According to DFT-HSE06, an As-for-Hf substitution (As_Hf) in monoclinic hafnia (#14) (net spin 0 μB at charge -3 and 1 μB at charge -4) (remark: one charge is never the lowest (negative U); the same atoms are lower as another defect; a lower electronic state was found; it has rearranged away from the named sites; the host also self-traps holes; such energies were too low in their lab check) has a vertical emission energy if radiative (hole capture at charge -4) of 2.72 eV.